Formula; Symmetry; Functional; Result
rubidium chromium uranium sulfide (Rb2Cr2US6); C2/m, No. 12; r²SCAN+rVV10; "elastic tensor component C44 16.4 GPa; elastic tensor component C55 18.0 GPa; elastic tensor component C66 29.9 GPa; elastic tensor component C15 -6.4 GPa; elastic tensor component C25 10.8 GPa; elastic tensor component C35 0.9 GPa"
SrCa2; P4/nmm; r2SCAN; "CIE L* 89; CIELAB a* -5; colour coordinate b* 8; CIE 1976 a,b chroma 9"
ordered SrZr0.5Ti0.5O3; P4mm, No. 99; r2SCAN; "first-neighbor distance r(Ti–O) 1.82 Å; first-neighbor distance r(Zr–O) 2.03 Å; first-neighbor distance r(Sr–O) 2.64 Å"
AgInGa intermetallic; Pmmm, No. 47; r2SCAN; "Ga 4s PDOS per atom integrated over occupied states 1.3; occupied Ga 4s band center relative to the Fermi level -6.08 eV; Ga 4p PDOS per atom integrated over occupied states 2.1; occupied Ga 4p band center relative to the Fermi level -3.41 eV"